First-principles data

α-cristobalite SiO2(101) slab bearing 4.9 single silanols (≡Si-OH) per square nanometer of surface, band of the Hf-C stretch of CH3 bonded to Hf (mixed with the torsion of OH bonded to Si; one mode per cell) at the reacting site after the step O-H* + Hf(MeCp)2Me(OMe) → O-Hf(MeCp)2Me* + MeOH, 1.6 nm² cell by r2SCAN+rVV10 (remark: such values missed their lab check in r2SCAN+rVV10; the product may have lower forms) => harmonic frequency 469 cm⁻¹